At the HSE06 on r2SCAN geometries level, an O atom (of a hydroxyl; neighbours Ga at 1.87 Å (which has 4 O), In at 2.26 Å (6 O); H at 0.983 Å; 0.98 Å from the defect) at interstitial H (charge +1; as a hydroxyl; nearest metals Ga at 2.4 Å, Ga at 2.6 Å, In at 2.7 Å, In at 2.8 Å and Ga at 2.9 Å) in a-InGaZnO4 (cooling rate 270 K/ps) (remark: such values missed their lab check; a learned potential made the glass; the sign means little, as η is near 1) shows a ¹⁷O C_Q of 5.67 MHz and a quadrupolar asymmetry of 0.83.